Calculated properties

Formula; Case; Theory; Remark; Result
*BBr2 → *BBr + *Br over Mo(321); -; rev-vdW-DF2; not checked against measurements; reaction energy (each species adsorbed separately) -1.94 eV
methylated a-SiO2 slab modeling SiOCH, bearing 2.8 Si-CH3 groups and 1.4 OH groups per nm²; "reaction O-H* + Ru(chd)(CO)3 → O-Ru(CO)3(chd·H)* (Ru(chd)(CO)3 = tricarbonyl(1,3-cyclohexadiene)ruthenium) at a full inhibitor layer of butylphosphonic acid (bound by BuPO3H2 + OH* → PC4H10O3* + H2O; 0.7 per nm²), in-plane cell area 1.45 nm²"; rev-vdW-DF2//r2SCAN+rVV10; "not checked against measurements; one patch of a glass that a learned potential made; the slab may have a lower form"; reaction energy (from the separated reactants to the adsorbed products) 1.78 eV
*CH3C(C)CHC(C)CH → *CH3C(C)CHC(C)C + *H over Ru(0001); -; RPBE//rev-vdW-DF2; not checked against measurements; reaction energy (each species adsorbed separately) 0.03 eV
*CHCHC(O)CHCC → *CCHC(O)CHCC + *H over Rh(211); -; r2SCAN+rVV10//rev-vdW-DF2; "not checked against measurements; the slab's lower magnetic state isn't used"; reaction energy (each species adsorbed separately) -0.20 eV